Simulation summary

## MgCd2Se3 (P-3m1, #164)
PET-OMAD-S (machine-learned potential) results
elastic stiffness coefficient c44: 36.67 GPa
VRH Poisson's ratio: 0.288
longitudinal wave velocity of the polycrystalline aggregate: 4.241 km/s
aggregate shear-wave velocity V_S: 2.313 km/s
Debye characteristic temperature from elastic data: 275.4 K

## BeHgMg2Te4 (R3m, #160)
r2SCAN results
remark: without LO-TO splitting
highest phonon wavenumber at q = 0 (without LO–TO splitting): 452 cm^-1

## NbRuSi (P-6m2), +1% biaxial strain in the (10-10) plane
r2SCAN+rVV10 results
calculated VBM–CBM gap: 0.0 eV
expt.: unstrained NbRuSi (TiFeSi type, oI36, Ima2): band gap = 0 eV (a metal, no gap)

## NaAgSe (Cmme, #67)
r2SCAN results
remark: doubtful: it relaxed to a cell whose proportions differ from the given one's by over 8%
calculated direct band gap: 2.613 eV

## Cs2Rb2MgCd3P4 (Fmm2, #42)
r2SCAN results
average volume per atom: 29 A^3/atom

## LuCoIrGe2 (I-4m2), +0.75% biaxial strain in the (001) plane
r2SCAN results
DOS within ~0.2 eV of E_F: 0.379 states/eV per atom
energy difference ΔE with respect to the unstrained lattice: 1.597 meV per atom
average of the two in-plane principal stresses (tension taken as positive): 2.007 GPa

## Au5Ni (P4/mmm, #123)
r2SCAN results
average volume per atom: 16 A^3/atom

## α-elemental tin (Fd-3m, #227), under biaxial strain of -1% in the (110) plane
PBEsol results
calculated VBM–CBM gap: 0.0 eV
expt.: unstrained Sn (α, Fd-3m): band gap = 0.0 eV (300 K)

## nickel monogermanide (P2_13, #198), constrained to the NiSi lattice
r2SCAN results
remark: without LO-TO splitting
highest phonon wavenumber at q = 0 (without LO–TO splitting): 320 cm^-1

## Na2PtI6 (R-3, #148), -3% [11-20] uniaxial strain
LDA results
calculated VBM–CBM gap: 1.0 eV

## Hf2ZrN4 (C2/m, #12)
r2SCAN-L results
average volume per atom: 13 A^3/atom

## Ti2W3 (R-3m, #166)
MACE-MPA-0 (machine-learned potential) results
average volume per atom: 16 A^3/atom